Computed values

Formula  Symmetry  Case  Functional  Result
trigonal cesium scandium manganese bromide (CsScMnBr6)  #149  (11-20)-oriented surface, film 10.2 angstroms in thickness  r2SCAN+rVV10  net magnetic moment 0.56 μB/atom
Ca2Pt7GaP3  I-4m2  neutral Pt vacancy (site 3 of 4), 26-atom cell  r2SCAN+D3(BJ)-ATM+SOC  density of states within about 0.4 eV of the Fermi level 0.339 states/eV per atom
triclinic CrGe2F6  #2  ultrathin sheet, 1-layer slab  BEEF-vdW  cleavage energy 0.11 J/m2
monoclinic MgCu2SiSe3Te  #8  -  PBEsol  lowest optical phonon at the zone centre (negative if imaginary) 48.04 cm⁻¹